With HSE06 on r2SCAN+rVV10 geometries, we obtain for a stack of MoSe2, WSe2 and MoSe2 (bottom to top) in AbA BaB AbA stacking (sites lettered from the bottom, anions in capitals, strained to a common lattice) (remark: not checked against measurements) a share of the CBM partial charge density in layer 2 from the bottom of 0.00 % and a share of the CBM partial charge density in layer 3 from the bottom of 50 %.
Calculations on a trilayer with MoS2 outer layers, a WS2 middle layer and an AbA BaB AbA arrangement (sites lettered from the bottom, anions in capitals, strained to a common lattice) with HSE06 on r2SCAN+rVV10 geometries (remark: not checked against measurements) yield a share of the CBM partial charge density in layer 2 from the bottom of 0.00 % and a share of the CBM partial charge density in layer 3 from the bottom of 50 %.
Calculations on a 3-layer stack of α-In2Se3 (fourfold side down) in AbBcA BaAcB AbBcA stacking (sites lettered from the bottom, anions in capitals) with rev-vdW-DF2 with spin-orbit coupling (remark: not checked against measurements; rough, as the gap is nearly or fully closed) yield a share of the CBM partial charge density in layer 2 from the bottom of 3 % and a share of the CBM partial charge density in layer 3 from the bottom of 68 %.